MgCoSiO4 (Pnma, orthorhombic) / r2SCAN+U / rms displacement of Mg along the a axis at 298 K 0.068 Å / root-mean-square displacement of magnesium atoms along b at 298 K 0.075 Å / rms vibrational amplitude of magnesium in the c direction at 298 K 0.074 Å / rms displacement of Co along the a axis at 298 K 0.079 Å / root-mean-square displacement of cobalt atoms along b at 298 K 0.068 Å / rms vibrational amplitude of cobalt in the c direction at 298 K 0.064 Å
chalcopyrite CuAlS2, 300 K / DFT (r2SCAN) / size of cubic forces relative to harmonic forces in per cent for classical thermal motion 20 / % of heat-carrying phonon scattering from 4ph processes 15 / coherence contribution to lattice thermal conductivity in percent 2
La2CuSbS5 (Ima2, orthorhombic), electrons / r2SCAN+SOC / peak thermoelectric power factor per relaxation time at 300 K 13 ×10¹⁰ W/(m K² s) / peak thermoelectric power factor per relaxation time at 600 K 18 ×10¹⁰ W/(m K² s) / peak thermoelectric power factor per relaxation time at 900 K 19 ×10¹⁰ W/(m K² s)
NbGe2 (P6222, hexagonal) / DFT (r2SCAN) / thermal expansion coefficient along the a axis at 300 K 10.2 ppm/°C / b-axis CTE at 300 K 10.2 ppm/°C / coefficient of thermal expansion (CTE) in the c direction at 300 K 8.8 ppm/°C
TaBO4 (I41/amd, tetragonal), holes / r2SCAN+SOC / peak thermoelectric power factor per relaxation time at 300 K 9.7 ×10¹⁰ W/(m K² s) / peak thermoelectric power factor per relaxation time at 600 K 24 ×10¹⁰ W/(m K² s) / peak thermoelectric power factor per relaxation time at 900 K 41 ×10¹⁰ W/(m K² s)
SmRhZn (Pnma, orthorhombic) / DFT (r2SCAN) / (1/ρ)(dρ/dT) at 300 K 0.35 % per K / resistivity ρ at T = 77 K 6.1 μΩ·cm / lowest 8 nm nanowire resistivity among the three axes at 300 K 33 μΩ·cm / current-weighted MFP at 300 K 6.0 nm / Drude lifetime τ_D at T = 300 K 10 fs / electronic thermal conductivity κ_e at 300 K estimated using the Wiedemann-Franz law 24 W/m·K
AgScSe2 (P-3m1, trigonal), electrons / r2SCAN+SOC (remark: The undoped crystal's own electrons and holes change the coefficient by 10 μV/K or more up to 10¹⁸ per cm³ at 900 K, and the second set's often at heavier doping and lower temperature too. Those values hang on the gap, and on giving electrons and holes the same relaxation time. r2SCAN usually makes a gap too narrow. HSE06 gives these bands a gap of 1.38 eV) / peak thermoelectric power factor per relaxation time at 300 K 13 ×10¹⁰ W/(m K² s) / peak thermoelectric power factor per relaxation time at 600 K 43 ×10¹⁰ W/(m K² s) / peak thermoelectric power factor per relaxation time at 900 K 76 ×10¹⁰ W/(m K² s)
ScMo2O7F (P2/c, monoclinic) / DFT (r2SCAN) / average self-force constant of Sc 224 N/m / average self-force constant of Mo 797 N/m / average self-force constant of O 268 N/m / average self-force constant of F 101 N/m